ordered Ta0.5Nb0.5C (R3m) was studied in SevenNet-0 (machine-learned potential), where its min. optical phonon freq. at Γ (imag. as negative) equals 127.5 cm⁻¹. SiGeN2O (P21) was studied in DFT (r2SCAN), where its static k value equals 6.5. ordered Ge0.125Si0.875 (P3m1) (-1.5% biaxial strain parallel to (10-10), zero out-of-plane strain) was studied in DFT (LDA), where its E_strain equals 6.951 meV atom⁻¹ and its ⟨σ∥⟩ (tension positive) equals -3.738 GPa. beta-Ga2O3 was studied in G0W0+BSE, where its refractive index at 589 nm including excitonic effects equals 1.947. Measurements on Ga2O3 (C2/m) find a refractive index of 1.89 (β). Within r2SCAN+rVV10, Al3As3Si3SeS2 (P31m) is found to have an enthalpy of mixing ΔH_mix from the P3m1 end members AlAsSiS and AlAsSiSe of -1.704 meV atom⁻¹. Within DFT-PBEsol, KIrS2 (R3m) (-1.5% [0001] uniaxial strain) is found to have a calculated energy band gap of 1.13 eV. Gd3ScO (Pm-3m) (at 3 GPa) was studied in DFT-PBEsol (remark: not the ground state), where its magnetic moment equals 4.29 μB/atom. Within DFT (r2SCAN), K3RbBeAs2 (R3m) is found to have a static k value of 7.9. Within hybrid DFT (HSE06), AlB6N4P3 (R3m) is found to have an average volume per atom of 9.0 A^3/atom. Au2InAg2Sb (P-4m2) was studied in PET-OMAD-S (machine-learned potential), where its bulk modulus equals 85 GPa. Within DFT-PBEsol, IrTeS2 (C2/m) is found to have a DOS within ~0.4 eV of EF of 0.300 states/eV per atom and a Γ-point frequency of the computational cell's topmost phonon branch of 387.4 cm⁻¹. Within DFT (r2SCAN), CaMgS2 (P4/mmm) (+3.6% biaxial strain parallel to (001), zero out-of-plane strain) is found to have a calculated direct band gap of 2.648 eV. ZnNb2B6 (P6/mmm) was studied in PET-OMat-S (machine-learned potential), where its bulk modulus equals 234 GPa. V2TaSn (Cmcm) was studied in hybrid DFT (HSE06), where its DOS within ~0.2 eV of EF equals 0.569 states/eV per atom. WRuSi2 (P-6m2) was studied in DFT-PBEsol, where its intrinsic resistivity at 300 K equals 25.6 μΩ-cm. Within DD-r2SCANH, AlSc4InN6 (P3m1) is found to have a calculated direct band gap of 2.373 eV.